Crystal & Case & Theory & Remark & Log10 of the defect's own diffusion coefficient in cm²/s at 300 °C (across [010]) \\
\hline
the Pd adatom on Si-terminated MnP-type PdSi(001) & ideal cut, lowest-energy termination & RPBE + transition-state theory with r²SCAN vibrations & the same calculation in r2SCAN missed its lab check on pure metals' adatoms; its lowest form is 2 × Si vacancy plus 2 × Si adatom plus Pd adatom; a lower path may exist; a lower form of the defect may exist; may depend on the cell's size; this ideal face wouldn't be stable in equilibrium & -14.8 \\